Calculated properties

According to r2SCAN, a neutral Al-on-Ti antisite in ScTiAl6 (P4/mmm) (64-atom cell) has a mean outward displacement of first-shell atoms from the defect site of -0.013 angstrom and a largest host-atom relaxation distance of 0.042 angstrom.
According to r2SCAN, a neutral Pt-on-Si antisite (PtSi) (next to 2 Mo, 4 Pt and 2 Si) in MoPt<sub>2</sub>Si<sub>3</sub> (Pmc2<sub>1</sub>, No. 26) (periodic cell with 24 atoms) has a mean outward displacement of first-shell atoms from the defect site of 0.082 angstrom and a largest host-atom relaxation distance of 0.268 angstrom.